* triclinic C3H5N9 (P-1), at 4.5 GPa: r²SCAN+D3(BJ) unit cell dimension a 4.747 Å, unit cell dimension b 5.656 Å, c-axis length 10.98 Å, density ρ 2.027 g/cc, mean nearest-neighbor separation 1.189 Å, minimum first-shell distance around H 1.015 Å
* orthorhombic Co5CuTi6 intermetallic (Cmmm), -1% biaxial strain in the (100) plane: DFT (PBEsol) unit cell dimension a 4.214 Å, unit cell dimension b 12.38 Å, c-axis length 5.879 Å, density ρ 6.987 g/cc, mean nearest-neighbor separation 2.519 Å, minimum first-shell distance around Ti 2.507 Å
* Mg2Pd5Ag3Au2 (Cm), at 2.5 GPa: DFT (r2SCAN) unit cell dimension a 11.93 Å, unit cell dimension b 4.028 Å, c-axis length 8.838 Å, density ρ 11.35 g/cc, mean nearest-neighbor separation 2.769 Å, minimum first-shell distance around Au 2.766 Å
* tetragonal rubidium strontium cadmium antimonide Rb2SrCdSb2 (P-4m2): hybrid DFT (HSE06) unit cell dimension a 5.200 Å, c-axis length 8.738 Å, density ρ 4.318 g/cc, mean nearest-neighbor separation 3.386 Å